DFT-PBE run on YScInN3, thin film exposing the (010) face, ~7 Å thick, indexed on the ordered crystal's axes, outermost Y replaced by Lu finished: VBM depth below vacuum = 4.0 eV
PBEsol+D3 run on ordered In0.8Al0.2As0.2P0.6Sb0.2 [P1] finished: direction-averaged hole mass m_h (harmonic mean) = 0.129 m_0, mixing enthalpy with respect to I-4 In4AlP4Sb and I-4 In4AlAs4Sb = 0.516 meV/atom
RPBE run on Ga3As2Sb [P3m1], (11-20) slab, 4.1 Å thick film finished: surface formation energy = 0.3 J m-2
MACE-MPA-0 (machine-learned potential) run on SrPb3 [Pm-3m] finished: enthalpy of formation = -0.3 eV/atom